{"formula": "Sr2Y2AgAuSe6", "sg": "Amm2", "xc": "DFT-PBEsol", "directionally averaged hole effective mass (harmonic mean) [m_0]": 0.343, "VRH shear modulus G [GPa]": 16.33, "VRH-averaged elastic modulus E [GPa]": 44.31, "highest phonon frequency at q = 0 for the cell used in the calculation [cm^-1]": 191.0, "E_mix (ref. SrYAgSe3 and SrYAuSe3, both Cmcm) [meV/atom]": -0.466, "VRH Poisson's ratio": 0.357}
{"formula": "C2Cl4S2", "sg": "P21/c", "case": "at 3 GPa", "xc": "rVV10", "minimum optical phonon frequency ω_min at the Γ point (imaginary modes negative) [cm^-1]": 47.49}
{"formula": "La4GaPS2", "sg": "P2/m", "xc": "DFT-r2SCAN", "remark": "doubtful", "bulk resistivity at room temperature [μΩ-cm]": 65}
{"formula": "Au4SnSb", "sg": "C2/m", "xc": "DFT-r2SCAN", "ΔEf [eV/atom]": 0.0}
{"formula": "L12 CrNi3", "case": "+1% strain applied along the [001] axis", "xc": "SevenNet-l3i5 (machine-learned potential)", "strain energy Es [meV/atom]": 0.530, "uniaxial stress (tension positive) [GPa]": 1.543}
{"formula": "LaLu3N2Se2F2", "sg": "Cm", "xc": "DFT-r2SCAN", "length of lattice vector a [angstrom]": 13.26, "b-axis length [angstrom]": 3.805, "c-axis length [angstrom]": 9.553, "mass per unit volume [g/cc]": 7.801, "avg. NN distance rNN [angstrom]": 2.375, "conventional unit-cell parameter β [deg]": 128.4}
{"formula": "MgCdTe2", "sg": "R3m", "case": "-3% uniaxial strain along [0001]", "xc": "DFT-HSE06", "volume per atom [Å³ per atom]": 34}
{"formula": "CaRuNiO6", "sg": "P312", "xc": "SCAN+rVV10", "magnetic moment per atom [Bohr magnetons per atom]": 0.2}
{"formula": "Mg2CdZn2Se5", "sg": "I-4m2", "xc": "PBE0-1/3+SOC", "theoretical Eg^dir [eV]": 3.538}
{"formula": "Zr6C2O", "sg": "P-31m", "xc": "DFT-PBEsol", "ΔEf [eV/atom]": -1.1}
{"formula": "GeSiN2O", "sg": "Cc", "xc": "DFT (LDA)", "ΔEf [eV/atom]": -1.4}
{"formula": "V2Ru3In", "sg": "P4/mmm", "xc": "DFT-PBEsol", "bulk resistivity × MFP, basal plane [10⁻¹⁶ Ω m²]": 7.864, "ρλ product along [001] [10⁻¹⁶ Ω m²]": 52.01, "VRH Poisson's ratio": 0.323, "polycrystalline longitudinal elastic wave velocity vl [km/s]": 5.744, "polycrystalline shear wave velocity [km/s]": 2.937, "elastic Debye temperature θD [K]": 404.5}
{"formula": "BaPbWO6", "sg": "P312", "case": "pressurized to 6 GPa", "xc": "HISS", "theoretical VBM–CBM gap [eV]": 3.3}
{"formula": "SrAlO3", "sg": "Pm-3m", "case": "applied [110]–[001] shear of +1.5%", "xc": "WC", "minimum optical phonon frequency ω_min at the Γ point (imaginary modes negative) [cm^-1]": 202.7}
{"formula": "NbW2Pd3", "sg": "P4/mmm", "xc": "WC", "electronic density of states near the Fermi level (within about 0.2 eV) [states/eV per atom]": 0.683}
{"formula": "MgSc2SnO6", "sg": "R3", "xc": "DFT (LDA)", "conduction-band effective mass [m_0]": 0.56}